At the PET-OMAD-S+D3(BJ) (machine-learned potential) level, Li8SeO3 (Pm-3m) shows a bulk modulus K of 66 GPa.
At the PET-OMAD-S (machine-learned potential) level, ordered ZnS0.5Te0.5 (R3m, no. 160) shows a bulk modulus K of 58 GPa.